Calculated properties

decomposition of adsorbed CH3NC to adsorbed CH3N and adsorbed atomic carbon over the Si-terminated (021) surface of C49-phase TiSi2 (lattice constants a < c < b) by harmonic transition-state theory on RPBE//rev-vdW-DF2 => log10 kf(200 °C) in s⁻¹ 4.9, log10 kf(300 °C) in s⁻¹ 6.4, log10 kf(400 °C) in s⁻¹ 7.4, log10 of the reverse rate constant in s⁻¹ at 300 °C, per site at unit coverages -3.3